We ran HISS on V_O defect in amorphous InGaZnO4 with a low density of 5.24 g/cm³ (168-atom sample no. 6, Fermi level at the conduction band minimum, against ½O2) (remark: a learned potential made the glass; not checked against measurements; corrected for the glass's own relaxation) and found that its ΔE_f(min) + ΔE_m(long-range) for charge state +2 is 5.52 eV. When H interstitial in amorphous In-Ga-O (In:Ga = 1:2) (180-atom sample no. 1, Fermi level at the conduction band minimum, against ½H2) is calculated with HSE06 (remark: a learned potential made the glass; the activation energy is too high, to judge by measurements), the ΔE_f(min) + ΔE_m(long-range) for charge state +1 is 0.65 eV. We ran r2SCAN on H interstitial in amorphous Ga-Zn-O (Ga:Zn = 5:1) (174-atom sample no. 1, Fermi level at the conduction band minimum, against ½H2) (remark: a learned potential made the glass; the activation energy is too high, to judge by measurements) and found that its ΔE_f(min) + ΔE_m(long-range) for charge state +1 is 0.59 eV. We ran HSE06 (relaxed in HSE06) on oxygen vacancy in amorphous In–Ga–Zn–O (In:Ga:Zn = 5:1:6) (162-atom sample no. 1, Fermi level at the conduction band minimum, against ½O2) (remark: a learned potential made the glass; not checked against measurements; the highest saddle's energy is only estimated) and found that its ΔE_f(min) + ΔE_m(long-range) for charge state +2 is 2.59 eV. We ran DD-PBE0 on H interstitial in amorphous In-Ga-Zn-O (In:Ga:Zn = 2:2:1) (mean over samples, Fermi level at the conduction band minimum, against ½H2) (remark: a learned potential made the glass; the activation energy is too high, to judge by measurements) and found that its ΔE_f(min) + ΔE_m(long-range) for charge state +1 is 0.70 eV. We ran HSE06 (relaxed in HSE06) on oxygen vacancy in amorphous In–Ga–Zn–O (In:Ga:Zn = 3:1:2) (168-atom sample no. 2, Fermi level at the conduction band minimum, against ½O2) (remark: a learned potential made the glass; not checked against measurements) and found that its ΔE_f(min) + ΔE_m(long-range) for charge state +2 is 2.99 eV. When oxygen vacancy in amorphous In–Ga–Zn–O (In:Ga:Zn = 3:2:1) (mean over samples, Fermi level at the conduction band minimum, against ½O2) is calculated with HSE06 (remark: a learned potential made the glass; not checked against measurements), the ΔE_f(min) + ΔE_m(long-range) for charge state +2 is 3.31 eV. We ran r2SCAN on oxygen vacancy in amorphous In–Ga–Zn–O (In:Ga:Zn = 1:1:2) (162-atom sample no. 1, Fermi level at the conduction band minimum, against ½O2) (remark: a learned potential made the glass; not checked against measurements; corrected for the glass's own relaxation) and found that its ΔE_f(min) + ΔE_m(long-range) for charge state +2 is 3.33 eV. We ran HISS on H interstitial in amorphous In-Ga-O (In:Ga = 3:1) (180-atom sample no. 2, Fermi level at the conduction band minimum, against ½H2) (remark: a learned potential made the glass; the activation energy is too high, to judge by measurements) and found that its ΔE_f(min) + ΔE_m(long-range) for charge state +1 is 0.23 eV. When H interstitial in amorphous In-Ga-Zn-O (In:Ga:Zn = 4:1:1) (mean over samples, Fermi level at the conduction band minimum, against ½H2) is calculated with r2SCAN (remark: a learned potential made the glass; the activation energy is too high, to judge by measurements), the ΔE_f(min) + ΔE_m(long-range) for charge state +1 is -0.21 eV. We ran HSE06 on interstitial H in amorphous In-Ga-Zn oxide (In:Ga:Zn = 1:1:4) (156-atom sample no. 2, Fermi level at the conduction band minimum, against ½H2) (remark: a learned potential made the glass; the activation energy is too high, to judge by measurements) and found that its ΔE_f(min) + ΔE_m(long-range) for charge state +1 is 0.14 eV. We ran HSE06 on H interstitial in amorphous In-Ga-Zn-O (In:Ga:Zn = 2:1:3) (162-atom sample no. 3, Fermi level at the conduction band minimum, against ½H2) (remark: a learned potential made the glass; the activation energy is too high, to judge by measurements) and found that its ΔE_f(min) + ΔE_m(long-range) for charge state +1 is 0.23 eV. When interstitial H in amorphous In-Ga-Zn oxide (In:Ga:Zn = 1:3:2) (168-atom sample no. 3, Fermi level at the conduction band minimum, against ½H2) is calculated with HSE06 (remark: a learned potential made the glass; the activation energy is too high, to judge by measurements), the ΔE_f(min) + ΔE_m(long-range) for charge state +1 is 0.81 eV. When an O vacancy in amorphous In-Ga-Zn oxide (In:Ga:Zn = 10:1:1) (177-atom sample no. 2, Fermi level at the conduction band minimum, against ½O2) is calculated with HSE06 (remark: a learned potential made the glass; not checked against measurements; the highest saddle's energy is only estimated), the ΔE_f(min) + ΔE_m(long-range) for charge state +2 is 2.40 eV. When H interstitial in amorphous In2O3 (180-atom sample no. 7, Fermi level at the conduction band minimum, against ½H2) is calculated with HISS (remark: a learned potential made the glass; the activation energy is too high, to judge by measurements), the ΔE_f(min) + ΔE_m(long-range) for charge state +1 is 0.12 eV. We ran HSE06 (relaxed in HSE06) on H interstitial in amorphous In-Ga-Zn-O (In:Ga:Zn = 2:1:2) (161-atom sample no. 3, Fermi level at the conduction band minimum, against ½H2) (remark: a learned potential made the glass; the activation energy is too high, to judge by measurements) and found that its ΔE_f(min) + ΔE_m(long-range) for charge state +1 is 0.04 eV.